Computed values

We ran r²SCAN on HgO7V2Zn in C2 (100% unlike-species pairs, C2 ordering) and found that its median energy of optical excitations is 5.944 eV. We ran r²SCAN on CHN in I4mm (at 2 GPa) and found that its E_onset (α = 10 μm⁻¹) is 7.001 eV, its reflectivity at 589 nm is 6.043 %, its index of refraction at 589 nm is 1.652, its Im(ñ) at 589 nm is 0.000, its index of refraction at 193 nm is 2.100 and its Im(ñ) at 193 nm is 0.000. When Ca3Ta2O3S4 in P63 is calculated with r²SCAN, the average DOS within approximately ±0.4 eV of the Fermi level is 0.252 states/eV per atom. When CGeSn2 in P-6m2 is calculated with GGA-PBEsol, the cell volume per atom is 22.8 Å³ per atom. We ran HSE06 on Al2Rh in Fm-3m and found that its average DOS within approximately ±0.2 eV of the Fermi level is 0.393 states/eV per atom and its Fermi-surface average of v_F is 9.926 10⁵ m/s. When simple cubic Sn is calculated with PBEsol+D3(BJ), the average DOS within approximately ±0.2 eV of the Fermi level is 0.542 states/eV per atom, the isotropic shear modulus μ (Hill approximation) is 17.19 GPa, the aggregate Young's modulus Y (VRH) is 47.13 GPa, the elastic stiffness constant C44 is 2.55 GPa and the Poisson's ratio ν_H in the Hill approximation is 0.371. Experiment gives Sn (I41/amd) a shear modulus of 20 GPa, a Young's modulus of 50 GPa (293 K, annealed) and a Poisson's ratio of 0.34 (298 K). When CLiN in Pnma (shear strain of +1.2% between the [001] and [010] directions) is calculated with r²SCAN, the strain energy per atom is 0.142 meV per atom and the τ is 0.061 GPa. When InLi3 in I4/mmm is calculated with rev-vdW-DF2, the average DOS within approximately ±0.2 eV of the Fermi level is 0.403 states/eV per atom, the Fermi-surface average of v_F is 8.445 10⁵ m/s, the isotropic shear modulus μ (Hill approximation) is 15.23 GPa, the aggregate Young's modulus Y (VRH) is 37.93 GPa, the Poisson's ratio ν_H in the Hill approximation is 0.246 and the speed of sound (longitudinal, polycrystalline) is 3.858 km/s.